Simulation summary

We ran ωB97M-V/SMD//B3LYP-D4 with no outer waters on [Bi(CH$_3$N$_5$)(OH)$_2$(H$_2$O)$_3$]+ in water (distorted octahedral, singlet, ligand bound by 1 ring N, protonated at ring N; ligand, in any protonation state: 5-aminotetrazolate) and found that its Wiberg bond index between Bi and the ring N of the ligand is 0.35, its lowest Bi–OH WBI is 0.61, its largest Bi–O(hydroxo) Wiberg bond index is 0.66, its lowest Bi–OH2 Wiberg bond index is 0.11 and its maximum Bi–OH₂ Wiberg bond index is 0.18. When an O atom (neighbours Ga at 1.86 Å (which has 4 O), In at 2.06 Å (6 O), In at 2.09 Å (6 O)) in In-Ga-O in the amorphous phase (In:Ga at. ratio 2:1) (pristine, quenched model 7, 1 eV broadening, energies calibrated against the measured ZnO peak) is calculated with r2SCAN with a full core hole (remark: not checked against measurements; a learned potential made the glass), the σ$_{peak}$ (O K-edge absorption, 1st of 2 peaks) is 0.84 Mb and the σ$_{abs}$ at O K-edge peak 2 of 2 is 0.88 Mb. When near-interface Ga vacancy in a pseudomorphic Al$_{0.5}$Ga$_{0.5}$N/GaN(0001) heterostructure (6.2 Å into GaN from interface 1, Ga-polarity (0001) face of GaN touching Al$_{0.5}$Ga$_{0.5}$N, 4 bonds to N) is calculated with TASK (remark: one site in one model; the same calculation in HSE06 missed its lab check), the E$_t$ − E$_v$ (0/-1), GaN is 0.88 eV, the E$_t$ − E$_v$ (-1/-2), GaN is 1.32 eV and the E$_t$ − E$_v$ (-2/-3), GaN is 1.75 eV. When the reaction H2S(g) → SH* + H* (dissociative adsorption) at neighbouring atoms of two dimers in one row (bare Si and bare Si) on clean Si(001)-2x1 (slab model with a 2.36 nm² lateral cell) is calculated with RPBE//r2SCAN+rVV10 (remark: not checked against measurements), the binding energy before reaction (negative if bound) is -0.49 eV.